Simulation summary

We ran transition-state theory on rev-vdW-DF2//r²SCAN+rVV10 on the reaction O-[C8H11O2Si]* + HfCp(NMe2)3 → O-Hf(C5H5)(NMe2)2* + [C8H11O2Si]NMe2 (HfCp(NMe2)3 = (cyclopentadienyl)tris(dimethylamido)hafnium) at a full inhibitor layer of trimethoxy(phenyl)silane (bound by SiPh(OMe)3 + H* → SiC8H11O2* + CH4O; 2.1 per nm²), less one molecule per cell, on amorphous SiO2 with 4.1 OH per nm² (1.45 nm² cell, gas at 10 Pa) (remark: not checked against measurements; an unconfirmed saddle; one patch of a glass that a learned potential made; the reference layer relaxed to a lower form; the slab has a lower form; with estimated vibrations) and found that its lg(r_net / s⁻¹) per site, competing pathways excluded, T = 150 °C is -14.4, its lg(r_net / s⁻¹) per site, competing pathways excluded, T = 250 °C is -12.3 and its lg(r_net / s⁻¹) per site, competing pathways excluded, T = 350 °C is -10.8.